Ta4Pt5Zn in P4/mmm, (101) surface, 11.1 Å film by r2SCAN => mean nearest-neighbor separation 2.711 Å, slab thickness between the outermost nuclei 10.54 Å, shortest interatomic distance 2.630 Å
tetragonal Sc2Te in I4/mmm, tetragonal, W_Sc (5-fold site), 1/20 substitution by BEEF-vdW => density of states within about 0.4 eV of the Fermi energy 0.981 states/eV per atom
trigonal C2Ge3Si7 in P3m1, trigonal, In_Ge (next to 1 Ge and 3 Si), 1/12 substitution by r2SCAN => substitution energy 1.48 eV
monoclinic Br4Cl4Li3Mn2Na in Pm, monoclinic by MACE-MPA-0 (machine-learned potential) => V/N 24.0 Å³ per atom
trigonal KScSe2 in P-3m1, trigonal by PBEsol => calculated direct gap Eg,dir 1.678 eV
davemaoite (CaO3Si) in Pm-3m, cubic, W_Ca, 1/8 substitution by r2SCAN+D3(BJ) => net magnetic moment of the simulation cell (spin only) 4 μB, maximum spin magnetic moment on a single atom 2.965 μB
bcc Cr, (311) slab, 6.4 Å slab by MS1 => electron work function 4.12 eV; vs experimental value: Cr (Im-3m): work function 4.6 eV (average value)
tetragonal Al2BGaN4 in I-4, tetragonal, Sn_Ga, 1/5 substitution by r2SCAN (remark: doubtful: the k-mesh, or the interpolation on it, may be too coarse) => a 4.256 Å, c-axis length 8.445 Å, mean distance between the dopant and its 4 nearest neighbours 2.074 Å, volume change per atom 2.080 %
Mg2La3In in C2/m, Hg substituting for In, 1 in 4 by LDA (remark: doubtful: it includes the strain energy of another functional's geometry) => substitution energy -0.05 eV
tetragonal F2Rb in I4/mmm, tetragonal, Cl_F, 1/16 substitution by SevenNet-0 (machine-learned potential) => substitution energy 0.16 eV
orthorhombic CuLa4Pt3 in Pmm2, orthorhombic, neutral Cu_i, calculated in a cell of 32 atoms by r2SCAN+SOC => density of states within about 0.4 eV of the Fermi energy 0.714 states/eV per atom
cubic CdF6MgRb2 in Fm-3m, cubic, (110) slab, 11.9 Å slab by r2SCAN => E_vac − E_CBM 3.79 eV
BaSr2CaSe4 in P2/m, neutral Se vacancy (next to 2 Ba, 1 Ca and 3 Sr), 32-atom cell, from the pure elements by r2SCAN => formation energy E_f 5.07 eV
AlGaSe3, two-dimensional crystal by HSE03 => calculated largest spacing between adjacent energy levels near the Fermi level 2.522 eV, calculated E_LUMO − E_HOMO 2.522 eV
orthorhombic GeNiPd5Si2 in Amm2, orthorhombic, (010) slab, 11.3 Å slab by MACE-MPA-0 (machine-learned potential) => surface energy 1.38 J m-2
orthorhombic CrMnTi2Zr2 in Cmcm, orthorhombic by PBEsol (remark: doubtful: the cell and its end members may not have kept one structure) => E_mix (ref. Zr2CrMn3 and Zr2CrTi3, both P63/mmc) -46.92 meV per atom
triclinic Cs3H4KS2Se2 in P1, triclinic by MS-B86bl => calculated band gap 3.47 eV
BaZnGa in Pnma by GAM => density of states within about 0.4 eV of the Fermi energy 0.668 states/eV per atom
Ca2Pt2In in C2/c, (100) surface, 9.7 Å film by PBEsol => density of states within about 0.2 eV of the Fermi energy 0.521 states/eV per atom
Al2Ga3N3As2 in C2 by HSE06 => density ρ 5.085 g/cm^3, mean nearest-neighbor separation 2.030 Å, a 10.87 Å, b-axis length 4.920 Å, c-axis length 7.729 Å, β (conventional cell) 134.1 °
Co3Si7 in Im-3m by PBEsol => polycrystalline Poisson's ratio ν (Hill average) 0.238
AuSiY, (001)-oriented slab, ca. 12 Å thick, in the ordered crystal's own setting, outermost Y sites occupied by Gd by PBEsol => electron work function 3.02 eV
Sr2Ag2Ga in C2/c, (100) surface, 5.0 Å film by r2SCAN => surface energy 0.60 J m-2
SnZrNb2S8 in P2/m by GFN1-xTB (tight binding) (remark: doubtful: it relaxed to a cell whose proportions differ from the given one's by over 8%) => density of states within about 0.4 eV of the Fermi energy 0.796 states/eV per atom